When BaInAs [Pnma] is calculated with GGA-PBEsol, the ΔH_f is -0.82 eV atom⁻¹.
When the (11-20) surface of Zr3N4 [#166] (t_film = 6.8 Å) is calculated with HSE, the electron affinity is 2.04 eV.